| compound | case | functional | remark | Zn 2p BE shift vs. mean Zn BE of the defect-free film [eV] |
|---|---|---|---|---|
| amorphous In-Zn mixed oxide with a molar In-to-Zn ratio of 1:5 | Zn atom (neighbours O at 1.94, 1.97, 1.97 and 1.99 Å; nearest metal Zn at 2.76 Å; 2.33 Å from the defect) at interstitial H (charge +1; as a hydroxyl; nearest metals Zn at 2.3 Å, Zn at 2.3 Å, Zn at 2.6 Å, Zn at 2.6 Å and Zn at 2.7 Å) | LAK ΔSCF on r2SCAN geometries | not checked against measurements; a learned potential made the glass; without the cell's charged background, about 0.2 eV higher per unit of positive charge | -0.25 |
| amorphous indium gallium zinc oxide with an atomic ratio of In:Ga:Zn = 1:3:6 | Zn atom (neighbours O at 1.90, 1.93 and 2.08 Å; H at 1.68 Å; nearest metal Ga at 3.05 Å; 1.68 Å from the defect) at an O vacancy with one H 4.0 Å away (charge -1; as H on metal; the missing O was bonded to 2 Ga and 2 Zn; the metals nearest to the vacant site are Ga at 1.3 Å, Zn at 1.8 Å, Zn at 2.0 Å, Zn at 3.1 Å and Ga at 3.6 Å) | HSE06 ΔSCF on r2SCAN geometries | not checked against measurements; a learned potential made the glass; metals trap two of the electrons, and in HSE06 such forms are almost never as stable as charge +1; includes a lasting rearrangement of the glass; without the cell's charged background, about 0.2 eV higher per unit of positive charge | -0.36 |
| amorphous Ga-Zn oxide (Ga:Zn = 1:5) | Zn atom (neighbours O at 1.92, 1.95 and 1.96 Å; H at 1.57 Å; nearest metal Zn at 2.93 Å; 1.57 Å from the defect) at interstitial H (charge -1; as H on metal; nearest metals Zn at 1.6 Å, Zn at 1.7 Å, Zn at 2.8 Å, Zn at 3.1 Å and Zn at 3.2 Å) | r2SCAN ΔSCF | not checked against measurements; a learned potential made the glass; usually not the lowest form at this charge; includes a lasting rearrangement of the glass; without the cell's charged background, about 0.2 eV higher per unit of positive charge | -0.36 |
| amorphous In-Zn oxide (In:Zn = 1:3) | Zn atom (neighbours O at 1.95, 2.02 and 2.15 Å; H at 1.63 Å; nearest metal Zn at 3.09 Å; 1.63 Å from the defect) at two interstitial H from a split H2 (charge 0; as one H on metal and a hydroxyl; the metals nearest to either H are Zn at 1.6 Å, Zn at 1.7 Å, Zn at 2.5 Å, Zn at 2.5 Å and In at 2.7 Å) | HSE06 ΔSCF on r2SCAN geometries | not checked against measurements; a learned potential made the glass; includes a lasting rearrangement of the glass | 0.26 |